First-principles data

We ran r2SCAN+rVV10 on a single Rh adatom on the bare Ti termination of TiN(111) (unreacted with the surface) (remark: this method missed its lab check; the program warned about an electronic state; the slab's magnetism may be an artefact) and found that its adatom adsorption energy vs. free atom, sign chosen so that positive means bound is 6.17 eV.

When an adsorbed Cu monomer on Si(100)-(2×1) with one Cl at each end of every surface dimer (unreacted with the surface) is calculated with DFT (PBEsol) (remark: the same calculation in r2SCAN+rVV10 missed its lab check; an atom lies within the surface), the adatom adsorption energy vs. free atom, sign chosen so that positive means bound is 2.50 eV.